* amorphous form of InGaZnO4, O atom (bonded to 1 In and 2 Ga; 2.81 Å from the defect) at an O vacancy holding one H (charge -1; as H on metal; the missing O was bonded to 1 In, 1 Ga and 1 Zn; nearest metals In at 1.5 Å, Ga at 1.6 Å, Ga at 2.6 Å, Ga at 3.5 Å and Ga at 3.6 Å): LAK on r2SCAN geometries (remark: such values missed their lab check; a learned potential made the glass; the structure isn't a minimum in HSE06; metals trap two of the electrons, and in HSE06 such forms are almost never as stable as charge +1) nuclear quadrupole coupling constant C_Q of ¹⁷O 3.17 MHz